First-principles data

Within SCAN+rVV10, MnAu12Ag3 in P4/mmm is found to have a spin polarisation near the Fermi level of -6.52 % and a largest spin moment on one atom of 4.270 μB. Within r2SCAN, a (010) film of MgZrNi2 (about 10 Å thick (on the ordered crystal's own axes), with Cd for the outermost Mg) is found to have a work function of 3.9 eV. Within vdW-DF-cx, an Y_La⁰ center in trigonal La2YO3 in P-3m1, trigonal (24-site supercell) is found to have a density of states within about 0.4 eV of the Fermi level of 0.410 states/eV per atom. An As_Bi center (site 2 of 2) in rhombohedral MgFeBi2O6 in R3, rhombohedral (1 of 8 replaced) was studied in r2SCAN+rVV10, where its density of states within about 0.4 eV of the Fermi level equals 0.095 states/eV per atom, its spin polarisation near the Fermi level equals 91.19 %, its net spin moment of the cell equals 18 μB and its largest spin moment on one atom equals 3.965 μB. A Fe_Si center in hexagonal pentaniobium trisilicide (1 of 12 replaced) was studied in PBEsol, where its density of states within about 0.4 eV of the Fermi level equals 0.726 states/eV per atom. A N_S center (site 2 of 3) in trigonal Zr2TiS6 in P-3m1, trigonal (1 of 24 replaced) was studied in r2SCAN+D3(BJ) (remark: doubtful), where its net spin moment of the cell equals 0.333 μB and its largest spin moment on one atom equals 0.052 μB. Within r2SCAN, NbCoSi in P4/nmm is found to have a density of states within about 0.4 eV of the Fermi level of 0.474 states/eV per atom. Within PBEsol, the (100) surface of In2GaAs2Sb in I-4m2 (4.3 Å film) is found to have an electron affinity of 4.1 eV.